DFT results

When Ir4CdAlB4 (C2/m) is calculated with vdW-DF2, the calculated energy gap is 0.00 eV.
We ran PBE0 on ScGa4Al3N8 (Pm) and found that its calculated energy gap is 4.71 eV.
When Hf2PtNiSn2 (R3m) is calculated with DFT (PBE), the calculated energy gap is 0.56 eV.
When Na2Zn2CS (#99) is calculated with LAK, the calculated energy gap is 1.49 eV.